First-principles data

Compound; Space group; Case; Functional; Remark; Electron affinity [eV]; lab value
β-Si3N4 (0001) surface; -; 5.9 Å slab; HSE06@PBE; -; 3.5; Si3N4 (amorphous): electron affinity 2 eV
monoclinic TiSc2SiO7 (010) surface; Cm; 13.1 Å slab; PBEsol; -; 2.5; -
trigonal Ga3InAl2Sb6 (10-10) surface; P31m; 6.6 Å slab; PBEsol; -; 4.5; -
ordered Zr0.5Ti0.5O2; -; slab cut parallel to the (001) plane, ~8 Å slab cut parallel to {001} of the tetragonal parent structure, with Se occupying the outermost O sites; HSE06; -; 4.8; -
monoclinic ordered W0.5Mo0.5S1.5Se0.5; Cm; two-dimensional (2D) nanosheet, 1L nanosheet; HSE06@PBE; doubtful; 3.9; -
rhombohedral Ga2NP (11-20) surface; R3m; 3.5 Å slab; optB88-vdW; -; 3.6; -
GeSiO4; Pmn21; (100) surface, 8.4 Å film; HSE06@PBE; -; 5.4; -
WMoTe4; Cm; sheet, 3 layers; BLYP; doubtful; 3.6; -
NaLiCl2; P4/mmm; (110) surface, 10.7 Å film; r2SCAN; -; 0.8; -
monoclinic Si2CGe (010) surface; Cm; 6.8 Å slab; PBEsol; -; 4.7; -
Ga2TeSe; -; sheet; revPBE+D3(BJ); doubtful; 3.4; -
hexagonal BaCl2 (10-10) surface; -; 13.9 Å slab; HSE06@PBE; -; 1.8; -